DFT results

- clean β-Ga2O3(010) surface, C atom (in C4F5; bonded to F and C, and to O of the surface) of reacted hexafluorobutadiene (split into F (on Ga) and C4F5 (on Ga and O)), adsorbed at an areal density of 0.73/nm²: r2SCAN on r2SCAN+rVV10 geometries (remark: the surface is metastable, as it has a lower form; other products may be lower; less sure, as electrons probably drifted into a level that the hole pulls down) final-state Bader charge of C, including the core-hole charge 0.54 e, adsorbate's uptake of Bader electrons in response to core ionisation (overstates the charge transfer) 1.15
- silicon carbide (space group F-43m, #216), tensile loading in the [221] direction, uniaxial stress state: r2SCAN strain energy at 15% tensile strain 283.7 meV atom⁻¹, strain energy at 17.5% tensile strain 361.0 meV atom⁻¹, strain energy at 18.1% tensile strain 380.1 meV atom⁻¹, strain energy at 18.8% tensile strain 399.2 meV atom⁻¹, strain energy at 20% tensile strain 435.9 meV atom⁻¹